When MnPtF₈ in No. 5 is calculated with r2SCAN+U, the formation energy is -1.95 eV/atom. When Na₂LaAuO₃ in No. 123 is calculated with r2SCAN+rVV10, the magnetization M is 0.00 μB/atom.